Simulation summary

Q: What does PET-OMat-S (machine-learned potential) give for Cu3SbS4 [P-43m] (+2.4% uniaxial strain along [111], other dimensions held)?
A: The softest optical mode frequency at q = 0 (negative if unstable) is 70.73 cm-1.

Task: estimate the GGA-PBEsol result for KIrSe2 [R-3m, no. 166].
Answer: softest optical mode frequency at q = 0 (negative if unstable) 101.1 cm-1